Computed values

Ru3PtPd2Si3 in Pm, neutral Ru vacancy (next to 3 Pd, 2 Pt, 3 Ru and 5 Si), periodic cell with 36 atoms by r²SCAN → density of states within about 0.4 eV of the Fermi energy 0.604 states/eV per atom